Calculated properties

According to DFT-HSE06, Li3GaH6 (C2/m) (remark: doubtful: it includes the strain energy of another functional's geometry) has a ΔEf of -0.16 eV/atom.
At the r²SCAN+rVV10 level, YNi2Ge2 (P4/nmm) shows a ΔEf of -0.74 eV/atom.
According to DFT-r2SCAN, BaPtAs2 (Cmcm) (remark: doubtful: it includes the strain energy of another functional's geometry) has a ΔEf of -0.97 eV/atom.
According to r²SCAN+D3(BJ)-ATM+SOC, K2CdSiTe4 (I-42m) (remark: doubtful: it includes the strain energy of another functional's geometry) has a ΔEf of -0.75 eV/atom.
According to DFT-PBEsol, tetragonal molybdenum digermanide has a ΔEf of -0.24 eV/atom.
According to PBEsol+SOC, HfPo (P63/mmc) has a ΔEf of -0.08 eV/atom.
At the DFT (LDA) level, Mg3CdAg2 (P4/mmm) (remark: doubtful: it includes the strain energy of another functional's geometry) shows a ΔEf of -0.22 eV/atom.
According to DFT-PBEsol, SrPbHf2O6 (P4/mmm) has a ΔEf of -2.95 eV/atom.
At the MACE-MPA-0 (machine-learned potential) level, As8SeS5 (C2/m) (remark: doubtful: it includes the strain energy of another functional's geometry) shows a ΔEf of -0.03 eV/atom.
At the DFT-HSE06 level, W2MoGe6 (C222) shows a ΔEf of 0.06 eV/atom.
At the RPA@r²SCAN level, PtCo2CuAl4 (R-3m) shows a ΔEf of -0.54 eV/atom.
At the DFT (LDA) level, FeCoAl2 (I4_1/amd) shows a ΔEf of -0.56 eV/atom.
At the DFT-r2SCAN level, Ba2CoNi3P8 (P-4m2) shows a ΔEf of -0.74 eV/atom.
According to r²SCAN+D3(BJ), RuBi4Cl2 (I4/m) has a ΔEf of -0.45 eV/atom.
At the DFT-r2SCAN level, Ta2Pt9Ni (P4/mmm) (remark: doubtful) shows a ΔEf of -0.56 eV/atom.
According to BLYP, Lu4CTe3 (Cmmm) (remark: doubtful: it includes the strain energy of another functional's geometry) has a ΔEf of -1.00 eV/atom.
According to DFT (LDA), WSi3C4 (R3m) (remark: doubtful: it includes the strain energy of another functional's geometry) has a ΔEf of 0.02 eV/atom.
According to DFT-r2SCAN, Zr2Hf2S7Se (Cm) has a ΔEf of -1.78 eV/atom.
At the DFT-PBEsol level, LiZrRhGe (F-43m) shows a ΔEf of -0.80 eV/atom.
At the DFT-r2SCAN level, Hf3MnCo2 (P-3m1) (remark: doubtful: it includes the strain energy of another functional's geometry) shows a ΔEf of -0.30 eV/atom.
At the SevenNet-0 (machine-learned potential) level, Li2OsRuF12 (C2) shows a ΔEf of -2.04 eV/atom.
According to DFT-HSE06, C12H12F12 (P-1) (remark: doubtful: it includes the strain energy of another functional's geometry) has a ΔEf of -0.90 eV/atom.
At the RPA@r²SCAN level, Zr4GeCdC2 (P-6m2) shows a ΔEf of -0.76 eV/atom.
At the DFT (LDA) level, B6As5Sb (Cm) (remark: doubtful: it includes the strain energy of another functional's geometry) shows a ΔEf of 0.07 eV/atom.